Calculated properties

Ti8Al15Ge in #5 was studied in r2SCAN, where its DOS near EF (about ±0.4 eV) equals 0.438 states/eV per atom.